Simulation summary

[r²SCAN+rVV10 with PBEsol's Born charges and ε∞] anatase polymorph of TiO₂ with 2 O-site vacancies and substitution of 2 Ti by Zn per 8 formula units, most stable ordering identified (P21), optimized at zero stress, undistorted anatase axes labeled so that a ≤ b, single-domain state at 0 K and fixed strain (remark: this method missed its lab check; the anatase cell is probably only metastable; the anatase cell is partly reconstructed): relative permittivity ε_r in the b direction from the D–E chord between ±1 MV/cm = 24.1, induced dielectric polarization P_ind (E ∥ b, 1 MV/cm) = 2.04 μC cm⁻², energy storage density at 1 MV/cm along b = 1.02 J/cm³
[DFT-LDA] perovskite polymorph of BaTiO₃, epitaxial (001) film at -2% misfit strain, P4mm symmetry, a_pc ≤ b_pc, single-domain state at 0 K, strain held fixed (remark: the same calculation in r2SCAN+rVV10 missed its lab check; the cell is polar, so this may be a frozen ferroelectric's response): out-of-plane dielectric constant between fields of ±1 MV/cm = 26.9, out-of-plane induced polarization at 1 MV/cm (stiffer sense) = 2.21 μC cm⁻², volumetric energy storage density (ESD) at 1 MV/cm across the film thickness in the stiffer bias polarity = 1.06 J/cm³